Calculated properties

Crystal	Space group	Case	Functional	Substitutional energy [eV]
MgLa2Zn3In4	No. 21	germanium dopant on an indium site (site 2 of 3), 1/12 substitution	HSE06	0.3
Y3Sc3In2N8	No. 166	oxygen dopant on a nitrogen site (site 3 of 4), 1/24 substitution	PBEsol	-3.0